When NaCu₂AsTe₄ (No. 121) is calculated with HSE03, the theoretical electronic band gap is 0.8 eV.
When W₃VSi₂C₆ (No. 156) is calculated with HSE06 hybrid DFT, the theoretical electronic band gap is 0.0 eV.
We ran HSE06 hybrid DFT on rhombohedral barium bismuth oxide (+1.12% shear strain between [1-100] and [0001]) (remark: doubtful: the cells may differ in a second way, such as a distortion that only some of them made, so their differences needn't come from the stated change) and found that its theoretical electronic band gap is 0.9 eV.
When CaSc₂ZrO₆ (No. 148) is calculated with HSE06 hybrid DFT, the theoretical electronic band gap is 6.1 eV.